HSEsol gives NaInSe₂ in I4/mcm, #140 a formation energy of -0.9 eV/atom.
r2SCAN gives GdHfH₄ in P4/mmm, #123 a formation energy of -0.6 eV/atom.
r2SCAN+rVV10 gives Th3O5S in P-3m1 a formation energy of -3.9 eV/atom.
PBE gives Y2O2BrCl in Pmma a formation energy of -3.0 eV/atom.